Co1 Pd5 S2 Zn1 (I4̄m2)
functional: DFT-PBEsol
magnetization M: 0.00 Bohr magnetons per atom

O8 Ru3 (P2₁/c)
functional: PBEsol+DMFT at 600 K, paramagnetic
mass enhancement m*/m from DFT+DMFT: 1.24
Sommerfeld coefficient γ per formula unit from DMFT: 11.9 mJ/(mol K²)
maximum DMFT instantaneous local moment √⟨m_z²⟩: 1.70 Bohr magnetons
largest long-lived local moment along one axis in paramagnetic DMFT: 0.27 Bohr magnetons
charge gap of the paramagnetic DMFT solution: 0.0 eV

Li1 O6 Os1 Sr3 (C2)
functional: DFT-r2SCAN
G: 39 GPa
E: 99 GPa

CrCoGa4 (P4/mmm), double counting: fixed, bands: pbesol, kelvin: 600
functional: PBEsol+DMFT at 600 K with a fixed double counting, paramagnetic
charge gap of the paramagnetic DMFT solution: 0.0 eV
DMFT persistent local moment: 2.97 Bohr magnetons
instantaneous local moment from dynamical mean-field theory: 3.37 Bohr magnetons